## monoclinic ZnNiMnTe3 in P2_1/m, #11
r2SCAN+rVV10 results
DOS(E_F): 0.36 per eV per atom

## tetragonal CaPt4Au8 in I4/mmm, #139
r2SCAN meta-GGA results
DOS(E_F): 0.47 per eV per atom

## hexagonal Zr5CuSn3 in P6_3/mcm, #193
r2SCAN meta-GGA results
DOS(E_F): 0.75 per eV per atom

## rhombohedral RhIrPd2 in R3m, #160
r2SCAN meta-GGA results
DOS(E_F): 1.19 per eV per atom